DFT results

crystal  space group  case  method  remark  result
Mg2Si(111) surface  Fm-3m, no. 225  7.3 Å film  MACE-MPA-0 (machine-learned potential)  -  E_surf 0.7 J/m²
SnGe3  P1, no. 1  neutral antisite germanium on the tin sublattice (next to 3 Ge and 1 Sn), 24-atom cell, Sn-rich  LAK  doubtful: it includes the strain energy of another functional's geometry  formation enthalpy -0.6 eV